Simulation summary

RhCu3Al8 (C2), (001) plane strained biaxially by +1.2% | DFT (LDA) | average DOS within approximately ±0.4 eV of the Fermi level: 0.364 states/eV per atom | strain energy per atom: 1.622 meV/atom | average in-plane stress (σ_xx + σ_yy)/2 (tensile > 0): 1.407 GPa
W3Mo3Co7 (R3m), +1% uniaxial strain along [0001] | PET-OMat-S (machine-learned potential) | mean atomic volume: 12.8 Å³/atom